First-principles data

a substrate-free Hf0.5Zr0.5O2 film with a thickness of 8 cation layers, cut parallel to the (101) plane of the polar Pca21 crystal (polar axis c, Hf and Zr in alternate planes, at -3% biaxial strain, with 1 × (OH⁻ added on the positive face and H⁺ added on the negative face) per 35 Å² cell) was studied in r²SCAN on r²SCAN+rVV10 geometries (remark: not checked against measurements; sensitive to the arrangement of H), where its vacuum level (VL) offset of the +P face with respect to the −P face equals 0.01 eV.